formula  system  functional  remark  result
amorphous HfO<sub>2</sub> film surface with an areal OH density of 6.7/nm²  reaction O-H* + LaCp3 → O-La(C5H5)2* + CpH (LaCp3 = tris(cyclopentadienyl)lanthanum), slab cell with a surface area of 1.19 nm²  optB88-vdW//r²SCAN+rVV10  not checked against measurements; one patch of a glass that a learned potential made  ΔE, separated reactants → adsorbed products -2.00 eV; ΔE<sub>rxn</sub> (separated reactants → separated products) -1.42 eV; energy required to desorb the gaseous product 0.57 eV
OH-terminated a-MoO<sub>3</sub> (4.1 OH/nm²) as a model for molybdenum native oxide  Mo(C6H6)2 adsorbed, at a gas pressure of 10 Pa, in a 1.46 nm² simulation cell  transition-state theory on optB88-vdW//r²SCAN+rVV10  not checked against measurements; a structure isn't fully relaxed; one patch of a glass that a learned potential made  lg θ<sub>eq</sub> for molecular adsorption at 250 °C, with no reactions considered 0.0
bare Ru(0001) versus chlorinated monoclinic HfO2(-111), with 2.3 terminal Cl and 6.9 bridging Cl per nm²  initial uptake of tricarbonyl(trimethylenemethane)ruthenium with no inhibitor, 10 Pa precursor partial pressure  transition-state theory on rev-vdW-DF2//r²SCAN+rVV10 (no better than guessing on published processes)  this method missed its lab check on sticking probabilities; first steps on ideal surfaces, not a film's selectivity; this approach missed its lab check on selectivity; uptake on Ru(0001) may be too high  uptake rate ratio, Ru(0001) versus chlorinated HfO<sub>2</sub> (log10), at 150 °C 20.8; uptake rate ratio, Ru(0001) versus chlorinated HfO<sub>2</sub> (log10), at 250 °C 17.4; uptake rate ratio, Ru(0001) versus chlorinated HfO<sub>2</sub> (log10), at 350 °C 15.0
Si(110), with one H on each top Si atom  reaction Si-H* + Hf(MeCp)2Me(OMe) → Si-Me* + HfH(MeCp)2(OMe) (Hf(MeCp)2Me(OMe) = methoxo(methyl)bis(methylcyclopentadienyl)hafnium), 1.25 nm² cell  r²SCAN+rVV10  -  length of the new Si-C bond in the product 1.89 Å